Crystal; Space group; Case; Method; Energy relative to the unstrained structure [meV atom⁻¹]; Uniaxial stress σ (positive in tension) [GPa]
Al1 In1 N3 Sc1; P3m1; -2.25% [1-100] uniaxial strain, lateral dimensions fixed; DFT-PBEsol; 7.424; -9.812
S2 Sc3; R-3m; +2.4% uniaxial deformation along [0001]; SevenNet-l3i5 (machine-learned potential); 2.933; 2.037